Calculations on Ga2Se3 (C2/m, no. 12) with PBEsol+D3(BJ) yield a mh* (harmonic average over directions) of 0.554 m₀. With rVV10, we obtain for a freestanding sheet of CoCl3 (C2/m, no. 12) (2 layers) (remark: doubtful) a mh* (harmonic average over directions) of 2.784 m₀. With rVV10, we obtain for PbZnTe2 (R3m, no. 160) a mh* (harmonic average over directions) of 0.342 m₀, a Hill shear modulus of 9.93 GPa, a VRH Young's modulus of 26.15 GPa, an elastic constant C11 of 51.53 GPa and an elastic constant C12 of 19.97 GPa. Calculations on AgZnPS2O2 (C2) with WC yield a mh* (harmonic average over directions) of 0.820 m₀, a Hill shear modulus of 14.12 GPa, a VRH Young's modulus of 38.50 GPa, a highest Gamma-point phonon wavenumber of the calculated cell of 981.5 cm-1, a mixing energy relative to AgZnPO4 and AgZnPS4 in the I-4 structure of 12.75 meV atom⁻¹ and a ν_VRH of 0.364. Calculations on BaAu2SnSeS3 (P1, no. 1) with DFT (PBEsol) yield a mh* (harmonic average over directions) of 0.482 m₀ and a mixing energy relative to BaAu2SnS4 and BaAu2SnSe4 in the I222 structure of 3.419 meV atom⁻¹. Calculations on HfTeH2 (R3m, no. 160) with MS0 yield a mh* (harmonic average over directions) of 0.267 m₀. With rVV10, we obtain for a sheet of CoO8Cl2 (R-3) (1 layer) a mh* (harmonic average over directions) of 5.762 m₀ and a largest single-site spin moment (m_max) of 2.563 μ_B. With rVV10, we obtain for Sn4PtS3Se7 (Cm) (remark: doubtful: differences from other cells or methods may come from unequal k-meshes, smearings or other settings) a mh* (harmonic average over directions) of 0.395 m₀.